DFT results

YAl2B28 in P1 was studied in r2SCAN, where its n-type DOS effective mass equals 1.4 m_e, its effective density of states in the conduction band at 300 K equals 4e+19 cm⁻³, its energy distance from the lowest conduction band to the next equals 0.54 eV, its hole effective mass m<sub>p</sub>* equals 1.8 m_e, its effective hole mass for density of states calculations equals 3.0 m_e and its effective DOS N<sub>v</sub> (T = 300 K) equals 1.3e+20 cm⁻³.
Pd2CuAu in Fm-3m was studied in r2SCAN, where its DOS at E<sub>F</sub> with SOC equals 0.51 per eV per atom.
Within r²SCAN shifted to the HSE06 gap + spin-orbit coupling, Tl<sub>3</sub>NbSe<sub>4</sub> in No. 217 is found to have a refractive index in the long-wavelength limit of 2.87, an ε<sub>∞</sub> of 8.23, an index of refraction n for 589 nm light of 3.29, a threshold energy for direct absorption of 1 per micrometer of 2.52 eV, a calculated excess of the optical onset over the energy gap of 0.16 eV and a threshold energy for direct absorption of 10 per micrometer of 2.75 eV.
AgCd<sub>2</sub>AlSe<sub>4</sub> in No. 121 was studied in r²SCAN+rVV10, where its calculated min. direct gap equals 1.29 eV.
Within r2SCAN, LiPt<sub>2</sub>CdH in No. 123 is found to have a volume per atom of 13 Å³ per atom.
Within r2SCAN, La<sub>4</sub>PdO<sub>7</sub> in No. 12 is found to have a Pugh's ductility index (B/G) of 2.23, a longitudinal wave velocity of 5.40 km s⁻¹, a v<sub>t</sub> of 2.86 km s⁻¹, an average sound velocity of 3.20 km s⁻¹, a Debye temperature of 382 K and a lower limit of lattice thermal conductivity of 1.0 W/(m K).
Within r²SCAN+rVV10, yttrium(III) selenide in No. 15 is found to have an E(VB) − E(VB−1) of 0.00 eV.
Within r²SCAN+rVV10, C<sub>16</sub>H<sub>28</sub>Cu<sub>4</sub>I<sub>4</sub>N<sub>4</sub>O<sub>2</sub>S<sub>2</sub> in No. 2 is found to have a N 2p PDOS per atom integrated over occupied states of 3.3, a barycentre of the filled part of the N 2p band referenced to the valence band edge E<sub>v</sub> of -5.67 eV, a H 1s PDOS per atom integrated over occupied states of 0.6, a barycentre of the filled part of the H 1s band referenced to the valence band edge E<sub>v</sub> of -6.56 eV, a Cu 3d PDOS per atom integrated over occupied states of 9.8 and a barycentre of the filled part of the Cu 3d band referenced to the valence band edge E<sub>v</sub> of -1.48 eV.
Within r²SCAN+rVV10 shifted to the HSE06 gap, tungsten sulfoselenide in No. 164 is found to have a calculated excess of the optical onset over the energy gap of 0.72 eV, a threshold energy for direct absorption of 10 per micrometer of 2.28 eV, a 589 nm absorption coefficient due to k-conserving transitions of 0.00 per μm and an ideal solar cell efficiency for a 0.5 μm thick absorber with direct absorption only of 11.9 %.
Within r2SCAN, Rh<sub>3</sub>In<sub>3</sub>Ga in No. 166 is found to have an average Bader volume per Rh atom of 18.9 Å3, an average Bader volume per In atom of 17.2 Å3 and an average Bader volume per Ga atom of 15.1 Å3.
CeVF6 in C2/m was studied in r²SCAN+U, where its F 2p PDOS per atom integrated over occupied states equals 5.5 and its barycentre of the filled part of the F 2p band referenced to the valence band edge E<sub>v</sub> equals -5.56 eV.
Ti<sub>2</sub>SnN in No. 160 was studied in r2SCAN, where its average Bader volume per Ti atom equals 10.3 Å3, its average Bader volume per Sn atom equals 24.5 Å3 and its average Bader volume per N atom equals 11.9 Å3.